Computed values

At the r²SCAN, of the electrons alone, at long wavelengths level, TlAg(CN)<sub>2</sub> (P4/mmm, No. 123) shows a refractive index of 1.885 and a birefringence of 0.240.

At the r²SCAN+rVV10 level, BaSnGeF (P4/nmm) shows a density of 5.93 g/cm³, a cohesive energy of 4.44 eV/atom and a states at Fermi level of 0.148 per eV per atom.

At the r²SCAN+U level, CdMn<sub>2</sub>O<sub>3</sub> (Imm2, No. 44) shows a formation energy of -1.71 eV per atom.

At the r2SCAN meta-GGA level, Mg<sub>2</sub>AuGa (Fm-3m, No. 225) shows a width of the hyperbolic range of photon energy of 0.00 eV, a chroma C* of 2, a lightness L* of 96, a redness a* of 0.00, a yellowness b* of 2 and a least plasma energy over polarisations of 8.85 eV.

At the r2SCAN meta-GGA level, LiPd2Sn (Fm-3m) shows a formation energy of -0.64 eV per atom.

At the r2SCAN meta-GGA level, Lu(BF<sub>4</sub>)F<sub>2</sub> (P-4, No. 81) shows a density of 4.54 g/cm³ and a cohesive energy of 5.64 eV/atom.

At the r2SCAN meta-GGA level, GaZr2AsTe2 (P-4m2) shows a formation energy of -0.97 eV per atom.

At the r2SCAN meta-GGA level, ScHf<sub>3</sub>CN<sub>3</sub> (Pm-3m, No. 221) shows a net magnetic moment of 0.00 μB per atom.

According to r2SCAN meta-GGA, Pt<sub>2</sub>ZnGa (P4/mmm, No. 123) has a density of 15.09 g/cm³, an energy above competing phases of 55 meV/atom and a states at Fermi level of 0.22 per eV per atom.

According to r2SCAN meta-GGA, TlLaTeO<sub>6</sub> (P312, No. 149) has a mean electron effective mass of 0.51 electron masses.

According to r2SCAN meta-GGA, KBiOCl<sub>2</sub> (Cmcm, No. 63) has a density of 2.69 g/cm³, an energy above competing phases of 363 meV/atom and a cohesive energy of 3.10 eV/atom.

According to r²SCAN+D4, Nb2TeO7 (P21/c) has a density of 5.59 g/cm³ and an energy above competing phases of 33 meV/atom.

According to PBEsol, from the optical spectrum, Mg<sub>2</sub>In (I4<sub>1</sub>/amd, No. 141) (wavelength: 300, thickness: 10) has a plasma energy of the free electrons of 6.77 eV.

At the r²SCAN, from the Fermi surface level, Os<sub>2</sub>BeSi (P4/mmm, No. 123) shows a mean plasma frequency of 8.78 eV.

At the r²SCAN+D4 level, příbramite (CuSbSe2) (Pnma) shows a density of 6.05 g/cm³.

According to Boltzmann equation in r²SCAN, DyBiThO<sub>2</sub> (P4/nmm, No. 129) (temperature: 300) has a mean lattice thermal conductivity at 300 K by the Boltzmann equation in r2SCAN of 5.60 W/(m K), a lattice thermal conductivity in r2SCAN at 300 K in the worst direction of 2.25 W/(m K), a ratio of the lattice thermal conductivity in r2SCAN at 300 K in the best direction to that in the worst of 3.2, a mean width of the phonons, as a share of their frequency, in r2SCAN at 300 K of 1.5 % and a share of the lattice thermal conductivity that is tunnelling between modes at 300 K by the Boltzmann equation in r2SCAN of 3 %.